First-principles data

formula & system & theory & remark & result \\
\hline
free-standing ZrO$_{2}$ slab (parent phase: polar orthorhombic Pca21, orientation: (010), cation layers: 6) & c-axis polarization, 1 HCl added to each side of the slab, in-plane cell area 27 Å² & PBEsol on r²SCAN+rVV10 geometries & not checked against measurements; the bare film is only metastable & E$_{ads}$ per HCl on the clean slab (negative if exothermic) -1.904 eV \\
unsupported 6-cation-layer Hf$_{0.5}$Zr$_{0.5}$O$_{2}$ (001) slab cleaved from the antipolar Pbca phase & 10.0 × 5.2 × 5.1 Å cell setting, Hf/Zr ordered in alternate layers, 2 O removed per 53 Å² of each surface and 2 F added per atom removed & r²SCAN+rVV10 & not checked against measurements; the bare film is only metastable & reaction energy relative to the bare film per O replaced by 2 F, consuming HF and releasing H$_{2}$O (negative if favorable) -3.235 eV; change in ionization potential relative to the bare film (from the bulk VBM, averaged over both surfaces) 1.14 eV \\
free-standing HfO$_{2}$ slab (parent phase: polar orthorhombic Pca21, orientation: (011), cation layers: 12) & polar along c, 1×2 lateral cell, O²⁻ excess on the positive face and equal deficit on the negative face, each 1 per 74 Å² & one-shot HSE06 on r²SCAN+rVV10 orbitals and geometries & not checked against measurements; the bare film is only metastable & energy of the modified slab minus that of the bare slab, per pair of charges added to the faces -2.527 eV; change in ionization potential relative to the bare film (from the bulk VBM, averaged over both surfaces) 0.02 eV \\